Computed values

Formula & Symmetry & System & Functional & Remark & Result \\
\hline
gas-phase bond fission of VOBr3 yielding VBr3 + O & - & - & PBE0-D3(BJ)//ωB97X-D3(BJ) & not checked against measurements; the double hybrid and the other functionals disagree & ΔE_diss(0 K) 5.26 eV \\
reaction 3 MoO2Br2(g) → Mo(s) + 2 MoOBr3(g) + 2 O2(g) & - & - & CCSD(T) with measured sublimation enthalpies & - & ΔH(298 K) of reaction 9.38 eV \\
gas-phase bond fission of NiFCl yielding NiCl + F & - & - & PBE0-D3(BJ)//ωB97X-D3(BJ) & not checked against measurements & ΔE_diss(0 K) 4.68 eV \\
dissociative electron ionisation of an isolated GeHF2Cl molecule into GeHF2⁺, atomic chlorine and 2 outgoing electrons & - & - & B2GP-PLYP-D3(BJ)//ωB97X-D3(BJ) & not checked against measurements & thermodynamic threshold energy at 0 K 13.04 eV \\
O3≡Ge• dangling bond near the GeO2/Ge(001) interface & - & 3.7 Å into the amorphous GeO2 from interface 2, total charge 0, reaction: Ge-H + H′2 → Ge-H′ + HH′ & RPBE & one path at one site in one model; not checked against measurements & forward activation energy 3.32 eV \\
the gas-phase dissociation CuMe2 → CuMe + CH3 & - & - & B2GP-PLYP-D3(BJ)//ωB97X-D3(BJ) & not checked against measurements; the double hybrid and the other functionals disagree & ΔE_diss(0 K) 0.41 eV \\
gas-phase reaction Zn(NH2)(NMe2) → Zn(NH2) + NMe2 & - & - & a collision-limit estimate on PBE0-D3(BJ) & not checked against measurements & log10(k∞,max/s⁻¹) at 200 °C -11.4; log10(k∞,max/s⁻¹) at 300 °C -6.2; log10(k∞,max/s⁻¹) at 400 °C -2.5 \\
InP (F-43m) with Cd on 3.7% of the In sites (7.3×10²⁰ cm⁻³) & - & periodic array of neutral dopants, at the undoped r2SCAN+rVV10 lattice, no spin-orbit coupling & DFT (r2SCAN) & not checked against measurements & VBM energy of the doped crystal relative to the pristine VBM, after alignment at the host cores 0.098 eV; retained spectral weight at the valence band maximum (VBM) 94 %; atom-projected weight of Cd at the valence band edge E_V 3.1 %; conduction-band shift ΔE_c relative to the undoped crystal, aligned at the host cores 0.062 eV; remaining spectral weight at the bottom of the conduction band 98 %; percentage contribution of cadmium to the conduction band minimum (CBM) 0.6 % \\
cubic BN & F-43m & phosphorus dopant on a boron site, q = +2, n_def = 1 × 10²⁰ cm⁻³, no scattering by free carriers & PBEsol (partly with r2SCAN force constants) + T-matrix and Boltzmann transport & the same calculation in r2SCAN missed its lab check on dopants that give free carriers; the defect's scattering is probably a little low & κ_L (300 K, boundary MFP 20 nm) 59.5 W/(m·K); κ_L (300 K, boundary MFP 100 nm) 155 W/(m·K); κ_L (300 K, boundary MFP 1000 nm) 317 W/(m·K) \\
Mg/Ti co-substituted wurtzite AlN with cation-site fractions of 4.17% Mg and 4.17% Ti & - & zero stress, single Al44Mg2Ti2N48 SQS, lowest-energy unconstrained switching path found, 48 f.u. reversed & DFT (LDA) & not checked against measurements & polarisation switching barrier 89.2 meV per formula unit \\
NH2/H-terminated Si(100)-(2×1) (one of each per dimer, all NH2 on the same side of the dimer row) & - & C atom (in C9H24HfN3; bonded to 3 H and N; one of 3 alike) of the adsorbed product of the step N-H* + Hf(NEtMe)4 → N-Hf(NEtMe)3* + HNEtMe, coverage 0.85 × 10¹⁴ cm⁻² & r2SCAN ΔSCF on r2SCAN+rVV10 geometries & its lab check passed, but had no case like this; the product may have lower forms & C 1s BE (vs. E_vac of the adsorbate-free surface, one-point calibration to experiment) 289.64 eV \\
initially pristine α-Al2O3(0001) after substitution of 2 F for each of 2.9 O atoms per nm² & - & 1.37 nm² supercell & r2SCAN+rVV10 & - & mean net atomic charge (Bader) before modification, surface Al that gains 1 added F neighbors 2.58 e; Q_Bader (mean, after modification) of surface Al bonded to 1 added F 2.60 e; average initial length of the Al–O back bonds left unbroken by the modification, for surface Al atoms that bond to 1 added F 1.835 Å; mean d(Al–O) of intact back bonds, post-modification, surface Al with 1 added F 1.851 Å \\
rutile TiO2 with 1 Pb for Ti and 2 Ta for Ti in 8 formula units & - & lowest arrangement found, stress-free, space group Cm, the ideal rutile cell's axes a ≤ b, single domain at 0 K and fixed strain & DFT (LDA) & the same calculation in r2SCAN+rVV10 missed its lab check; the cell is polar, so this may be a frozen ferroelectric's response; undoped rutile TiO2 comes out much too soft & smallest eigenvalue of the static dielectric tensor 16.9; second-largest eigenvalue of the total (electronic + ionic) dielectric tensor 42.8; max. principal static k-value 44.8 \\
monoclinic HfO2 & - & silicon dopant on a hafnium site, total magnetic moment 0 μB for q = 0 and 1 μB for q = -1, metastable configuration at q = 0 & r2SCAN + one-dimensional multiphonon theory with HSE06 coupling & one vibration describes it poorly; from an extrapolated curve; such values missed their lab check badly, and real capture can be far faster & direct NMP electron capture cross section, 300 K, charge state 0 2.3e-21 cm² \\
NaTl & P63/mmc & r2SCAN structure & r2SCAN + SOC + Boltzmann transport with a constant mean free path & not checked against measurements; its Fermi surface is small, so slight doping could change this greatly & orbital contribution to the transverse MR ratio (3-axis avg., B·λ = 100 T·nm) 6.5 %; orbital contribution to the transverse MR ratio (3-axis avg., B·λ = 1000 T·nm) 270 %; longitudinal orbital MR ratio [ρ(B) − ρ(0)]/ρ(0) at Bℓ = 100 T nm, three-axis mean 1.4 %; longitudinal orbital MR ratio [ρ(B) − ρ(0)]/ρ(0) at Bℓ = 1000 T nm, three-axis mean 17 % \\
trivalent Si center back-bonded to two Si atoms and one O atom near the Si(001)/SiO2 interface & - & 1.2 Å into the Si from interface 1, total charge 0, reaction: Si-H → bare Si + H in a nearby bond & RPBE & one path at one site in one model; the same calculation in HSE06 missed its lab check & forward activation energy 2.68 eV; backward barrier 0.45 eV; reaction energy, ΔE 2.23 eV \\
hydrogenated amorphous silicon nitride (a-SiN:H, 20 at.% H, Si44N62H26 supercell) & - & reaction Si-N + HBr → Si-Br + H-N of one molecule with one Si-N bond, adsorbate-free starting structure, one typical 1.74 Å bond, first shell of the target Si: 4 N, of the leaving N: 3 Si at 116° and 126° to the bond & r2SCAN+rVV10 & the glass is a bond-switching model & net Bader charge of the silicon atom under attack 3.12 e; Bader charge on the leaving N atom -2.33 e \\
homogeneous gas reaction in which Mo(CO)5 oxidatively adds HCl to afford MoHCl(CO)5 & - & - & PW6B95-D3(BJ)//ωB97X-D3(BJ) & the same calculation in ωB97M-V missed its lab check on activation energies; part of the path wasn't followed, so the barrier may be higher & ΔH‡ (298 K, singlet path, vs. separated reactants) -3.0 kJ mol⁻¹ \\
CHCHCHCHC* → CCHCHCHC* + H* on the Si-terminated (10-11) surface of hexagonal MoSi2 & - & - & r2SCAN+rVV10//rev-vdW-DF2 & the same calculation in rev-vdW-DF2 missed its lab check & forward barrier E_a,fwd, referenced to the adsorbed reactant 1.93 eV \\
the gas-phase ion-pair formation e⁻ + EtC≡CEt → CH3CH2CCCH2⁺ + CH3⁻ + e⁻ & - & parent molecule: 3-hexyne & ωB97M-V//ωB97X-D3(BJ) & not checked against measurements & thermodynamic threshold energy at 0 K 10.89 eV \\
bare (0001) face of low quartz (SiO2) terminated by siloxane groups & - & reaction BCl3 → BCl2* + Cl* (dissociative adsorption), cell area 1.44 nm² & r2SCAN+rVV10 & may be largely strain & d_B–O (newly formed bond, final state) 1.35 Å; d_Cl–Si (newly formed bond, final state) 2.04 Å \\
polar orthorhombic (Pca21) HfO2 with Cr on 18.8% of the cation sites and compensating vacancies on 4.69% of the O sites & - & zero stress, single Hf26Cr6O61 SQS, single domain, axis 1 ∥ long axis, axis 3 ∥ P (fluorite reference) & r2SCAN+rVV10 & not checked against measurements; uncertain, as one strain is very soft & piezoelectric strain coefficient d33 -4.4 pm/V; piezoelectric strain coefficient d31 -0.1 pm/V; piezoelectric strain coefficient d32 -2.4 pm/V; piezoelectric strain coefficient d15 -10.0 pm/V; piezoelectric strain coefficient d24 4.0 pm/V \\
decomposition of adsorbed Ta((CH3)3CNH)(NH3) to adsorbed Ta(NH3) and (CH3)3CNH on the nitrogen-terminated (10-11) surface of ε-TaN & - & - & optB88-vdW//rev-vdW-DF2 & this method puts whole depositions too far uphill & reaction energy for separately adsorbed reactants and products 0.00 eV \\
alpha-Si3N4 & P31c & interstitial Mn & DD-RSH-CAM & a lower state may be missing; less sure for a partly filled d or f shell; a charge may not be stable; this method missed its lab check & (-/2-) defect level above the top of the valence band 6.67 eV; (-/2-) defect level below the bottom of the conduction band 0.58 eV; (2-/3-) defect level above the top of the valence band 6.74 eV; (2-/3-) defect level below the bottom of the conduction band 0.51 eV; (3-/4-) defect level above the top of the valence band 6.78 eV; (3-/4-) defect level below the bottom of the conduction band 0.47 eV \\